Crystal	Space group	System	Functional	Remark	Formation enthalpy [eV atom⁻¹]	measured
Ni7Ge	No. 187	-	PET-OMat-S (machine-learned potential)	-	-0.1	-
Ba4PdCuZn2	P-6m2	-	vdW-DF3-opt1	doubtful: it includes the strain energy of another functional's geometry	-0.3	-
SrPd2GaSn	No. 129	-	vdW-DF3-opt1	doubtful: it includes the strain energy of another functional's geometry	-0.7	-
CsLi2Sb	Pmmn	-	LDA	doubtful: it includes the strain energy of another functional's geometry	-0.7	-
IrPt2S6	No. 12	atomically thin sheet, number of layers: 1	MS1	doubtful: it includes the strain energy of another functional's geometry	-0.3	-
Ca3AgIn2	No. 123	-	vdW-DF3-opt2	doubtful: it includes the strain energy of another functional's geometry	-0.5	-
YSc2Hf3CN5	No. 8	-	PBEsol	-	-1.9	-
Cd8S6TeSe	No. 6	-	SCAN	doubtful: it includes the strain energy of another functional's geometry	-0.7	-
Sr3Au2SnPb3	No. 8	-	MACE-MPA-0 (machine-learned potential)	doubtful: this method may have relaxed the cell to another structure than the given one	-0.5	-
Ga4AsP2Bi	No. 111	-	r²SCAN	-	-0.3	-
Sr2AlGeAs	No. 11	-	r²SCAN	-	-0.8	-
Mg4Rh3Cu	No. 139	-	r²SCAN	-	-0.4	-
SrPdNiGa5	No. 44	-	HSE06	doubtful: it includes the strain energy of another functional's geometry	-0.6	-
SnPb5S3TeSe2	Cm	-	PBEsol	-	-0.5	-
W4SnS10	Cm	-	PET-OMat-S+D3(BJ) (machine-learned potential)	-	-0.7	-
Cu2HgSiS4	No. 31	-	r²SCAN	-	-0.5	-
TiIr2Ga	No. 139	-	HSE06	doubtful: it includes the strain energy of another functional's geometry	-1.0	-
Nb2AsP	Cm	-	r²SCAN	-	-1.0	-
silica	No. 12	-	PBEsol	-	-2.8	SiO2 (alpha quartz, P3121): formation enthalpy -910.94 kJ/mol
Bi5SbS2Te7	No. 8	atomically thin sheet, number of layers: 1	LDA	doubtful: it includes the strain energy of another functional's geometry	-0.2	-
TiNbO4	No. 109	-	HSE06	doubtful: it includes the strain energy of another functional's geometry	-2.8	-
hexagonal Ga2S3	P61	-	r2SCAN+D3(BJ)	-	-0.9	Ga2S3 (Cc): formation enthalpy -122.8 kcal/mol (298 K)
Mo2Se3Te	P2/m	-	r2SCAN+D3(BJ)	-	-0.6	-
Ba2LaRh	P4/nmm	-	PBEsol	-	-0.3	-
SrCuMnTe3	No. 11	-	LDA	doubtful: it includes the strain energy of another functional's geometry	-0.5	-
InGa2AlSe6	No. 15	-	mBEEF	doubtful: it includes the strain energy of another functional's geometry	-0.6	-
Sb2Se3S	No. 8	-	TM	doubtful: it includes the strain energy of another functional's geometry	-0.3	-
Hg2Zn3Se4Te	No. 160	-	PBEsol	-	-0.4	-
Nd2CN2O2	No. 164	-	r²SCAN	-	-2.3	-
RuCu2Al3	No. 123	-	LDA	doubtful: it includes the strain energy of another functional's geometry	-0.4	-
TlGaO2	Ima2	-	LDA	doubtful: it includes the strain energy of another functional's geometry	-1.6	-
alpha-germanium nitride	-	-	r2SCAN+rVV10	doubtful: it includes the strain energy of another functional's geometry	-0.2	Ge3N4 (phase not stated): formation enthalpy -65.3 kJ/mol (298 K)